DFT results

Task: estimate the TPSS result for HgGeBiSb (space group I212121, No. 24) (1/1 superlattice) (remark: doubtful: it includes the strain energy of another functional's geometry).
Answer: formation enthalpy 0.17 eV/atom